DFT results

Task: estimate the r2SCAN result for an L1_2-type Al₃Li(111) slab with one Cl atom adsorbed in each surface supercell (slab supercell with a 111 Å² surface area per side).
Answer: mean Al-Cl bond length between added atoms and the substrate 2.30 Å and mean Li-Cl bond length between added atoms and the substrate 2.33 Å

Q: What does PBEsol on HSE06 geometries give for Ti on Zr's site in monoclinic ZrO2 [P21/c] (charge -2, spin 1, about C1 symmetry, nucleus: Zr with 7 O at 1.98 to 2.32 Å, 3.93 Å from the atom with the most spin) (remark: hardly checked against measurements for such a metal; the isotropic part lacks core polarization)?
A: The axial ⁹¹Zr hyperfine coupling b (A∥ = a + 2b) is 0.61 MHz.

Q: What does ωB97M-V//r²SCAN+rVV10 with a CCSD(T) cluster correction give for the etch step (*O)SiF3 + HCl(g) → *OH + SiClF3(g) (HCl breaking the last Si-O back bond; once the site has reacted with 1 HF) on amorphous SiO₂ (4.1 OH/nm²) (bonded neighbors of one Si in the initial state: F (1.56 Å), F (1.57 Å), F (1.57 Å), O (1.59 Å), lateral cell area 1.45 nm²) (remark: r2SCAN+rVV10 missed its lab check on barriers; one patch of a glass that a learned potential made; one site of one small amorphous model; the surface is metastable, as it has a lower form)?
A: The activation barrier (from the adsorbed state) is 1.49 eV, the transition-state energy (relative to the separated reactants) is 1.23 eV and the reverse barrier (from the adsorbed products) is 1.05 eV.

Q: What does PBEsol give for perovskite SrTiO3 with 1 La for Sr and 1 N for O in 4 formula units (lowest arrangement found, stress-free, space group P1, pseudocubic axes a ≤ b ≤ c, single domain at 0 K and fixed strain) (remark: the same calculation in r2SCAN+rVV10 missed its lab check; the cell is polar, so this may be a frozen ferroelectric's response; omits the quantum motion that keeps real SrTiO3 non-polar)?
A: The mean static permittivity is 192, the static permittivity along a is 237, the static permittivity along b is 123 and the static permittivity along c is 215.

Task: estimate the LAK on r²SCAN geometries result for an O atom (neighbours In at 2.09 Å (which has 4 O), In at 2.31 Å (4 O), In at 2.31 Å (6 O), In at 2.43 Å (6 O); 2.53 Å from the defect) at an O vacancy holding one H (charge +1; as H on metal; the missing O was bonded to 2 In and 2 Zn; nearest metals Zn at 1.9 Å, In at 2.0 Å, In at 2.2 Å, Zn at 2.4 Å and Zn at 3.0 Å) in amorphous In-Ga-Zn oxide (In:Ga:Zn = 5:1:6) (remark: such values missed their lab check; a learned potential made the glass; the sign means little, as η is near 1).
Answer: quadrupole coupling C_Q of ¹⁷O 2.18 MHz and field-gradient asymmetry η 0.91

Task: estimate the r²SCAN on r²SCAN+rVV10 geometries result for a C atom (in C6H18N3Sn; bonded to 3 H and N; C-N 1.44 Å; one of 5 alike) of reacted Sn(NMe2)4 (split into C6H18N3Sn (on Al and Ru) and C2H6N (on Al and Ru)) on clean RuAl(110) (coverage = 1.00/nm2) (remark: other products may be lower).
Answer: Bader charge of C (ground state) 0.36 e, Bader charge of C (with the core hole, counting its charge) -0.74 e, adsorbate's gain of Bader electrons with the core hole (which overstates the charge transfer) 0.55 and range of the initial-state C 1s shifts over the like atoms (highest less lowest) 0.19 eV

Q: What does r²SCAN+rVV10 give for wurtzite Ga₀.₇₅Sc₀.₂₅N doped with 8.33% Al on the cation sites (fully relaxed, single Ga₃₂Sc₁₂Al₄N₄₈ SQS)?
A: The mean Born effective charge of Ga (perpendicular to c) is 2.68 e, the mean Born effective charge of Ga (along c) is 2.78 e, the mean Born effective charge of Al (perpendicular to c) is 2.68 e, the mean Born effective charge of Al (along c) is 2.79 e, the mean Born effective charge of Sc (perpendicular to c) is 3.01 e and the mean Born effective charge of Sc (along c) is 3.30 e.

Task: estimate the scalar-relativistic r²SCAN result for an isolated pair of neutral Mg and Te atoms (lowest electronic state found) (remark: the basis may hold a barely bound electron too tightly).
Answer: highest occupied orbital energy (0.4 Å apart) 0.33 eV

Task: estimate the r²SCAN+rVV10//rev-vdW-DF2 result for MoOBr4 adsorbed on Mo(321) (remark: the same calculation in rev-vdW-DF2 missed its lab check; some starts fell apart, so it may be short-lived).
Answer: adsorption energy (negative if bound) -7.34 eV and formation energy (against Mo(s), HBr(g), H2O(g) and H2(g)) -8.30 eV

Q: What does ωB97X-D3(BJ) give for gaseous RuF3(NH2)⁺ (doublet, cation of: amidotrifluororuthenium)?
A: The shortest Ru-F distance (center to ligand) is 1.773 Å, the longest Ru-F distance (center to ligand) is 1.805 Å, the Ru-N distance is 1.762 Å, the smallest F-Ru-F angle is 101 degrees, the largest F-Ru-F angle is 135 degrees and the smallest F-Ru-N angle is 89 degrees.

Q: What does optB88-vdW//r²SCAN+rVV10 give for the reaction RuO4 → RuO3* + O* at a full inhibitor layer of pivalic acid (bound by tBuCOOH → C5H9O2* + ½ H2; 3.4 per nm²) on clean Cu(111) surface (1.48 nm² periodic slab model) (remark: not checked against measurements; from a constrained structure, not a true saddle; the inhibitors move aside, over an unknown barrier)?
A: The transition-state energy (relative to the separated reactants) is -1.62 eV, the activation barrier (from the adsorbed state) is 0.88 eV and the shift of the transition-state energy by the inhibitor (inhibited less uninhibited surface, each at its best site) is 0.28 eV.

Task: estimate the HSE06 result for Tc on Ga's site in InGaZnO4 [P2/m] (Ga and Zn ordered in rows, charge +2, spin 1, about Cs symmetry, nucleus: In with 6 O at 2.13 to 2.26 Å, 3.67 Å from the atom with the most spin, mean of 2 alike) (remark: the isotropic part lacks core polarization).
Answer: isotropic ¹¹⁵In hyperfine coupling a 14.5 MHz and axial ¹¹⁵In hyperfine coupling b (A∥ = a + 2b) 1.86 MHz